Simulation summary

Au<sub>4</sub>Mg<sub>2</sub>PdZn (#123), neutral Pd antisite on the Au site (Pd<sub>Au</sub>), vs. pure elements, 32 atoms/cell | r2SCAN+SOC (remark: doubtful: it includes the strain energy of another functional's geometry) | ΔE<sub>f</sub>: -0.3 eV
AcLaS<sub>4</sub>, film with its surfaces parallel to the (010) planes, thickness: approx. 8 Å, indexing: ordered cell, substitution: Y for outermost Ac | PBEsol | calculated smallest direct gap: 1.296 eV
AgGaZn (#156) | PBEsol | atomic volume: 16 Å3/atom
HfNTiZn (#63) | PBEsol | heat of formation: -1.2 eV atom⁻¹
YCu4P2 (P42/mnm), (001) surface, 5.6 Å film | PET-OMat-S (machine-learned potential) | surface formation energy: 1.2 J/m^2
CY (#12) | HSEsol | density of states within about 0.4 eV of the Fermi energy: 0.441 states/eV per atom
A15 Mo3Pt (Pm-3n), Sc substituting for Mo, 1 in 24 | r²SCAN | density of states within about 0.4 eV of the Fermi energy: 0.976 states/eV per atom
NiPtRhW(100) (#119), 9.5 Å thick layer | HSE06 | E<sub>vac</sub> − E<sub>F</sub>: 5.0 eV